Ca₂PtAu in P4/mmm, tetragonal, indium incorporated on the gold sublattice, 1/8 substitution by r2SCAN => lattice parameter a 3.547 Å, unit cell dimension c 7.123 Å, avg. dopant–NN distance (8 neighbors) 3.197 Å, change in cell volume per atom 1.255 %
Rb₃LaCl₆ in R3̄, rhombohedral by HSE06 => lattice parameter a 8.240 Å, unit cell dimension c 19.92 Å
MnFe₅PtPd in Amm2, orthorhombic by r2SCAN => lattice parameter a 3.014 Å, lattice parameter b 8.428 Å, unit cell dimension c 8.342 Å
TaNb2Ge2 in P4/mbm by r2SCAN => lattice parameter a 6.835 Å, unit cell dimension c 3.555 Å, ρ_calc 10.24 g cm⁻³, mean nearest-neighbour (NN) spacing 2.608 Å, mean Nb–neighbor distance (6 nearest neighbors) 2.694 Å